Calculated properties

Na2MgGeO4 in No. 7, element: Na by a learned potential, harmonic, on a structure that the potential relaxed and DFT didn't -> minimum optical mode frequency at Γ from a machine-learning force field (MLFF, imaginary modes negative) 113 1/cm, highest Γ-point phonon frequency without LO-TO splitting (machine-learning potential) 809 1/cm, phonon ω_min over cell-doubling q (ML potential, < 0 if imaginary) 77 1/cm, most negative phonon frequency (MLIP, 0 if no imaginary modes) 0 1/cm, maximum phonon frequency (machine-learning potential) 846 1/cm, first moment of the normalised phonon DOS from a machine-learned potential 367 1/cm